Calculated properties

Crystal; Case; Method; Remark; E_c − ε(0/-) [eV]; E_c − ε(-/2-) [eV]; ε(0/-) − E_v [eV]; ε(-/2-) − E_v [eV]
O interstitial defect in amorphous InGaZnO₄, cooling rate = 3 K/ps; at a site where it rests at charge 0 as a peroxide ion, with O bonded to Ga at 1.89 Å, In at 2.19 Å, and O bonded to Zn at 1.96 Å, In at 2.25 Å, Ga at 2.33 Å; DD-PBE0; "a learned potential made the glass; not checked against measurements, and a related check on crystals missed; a single hole may be bound too weakly; one site in one model"; 1.21; 1.96; 2.37; 1.62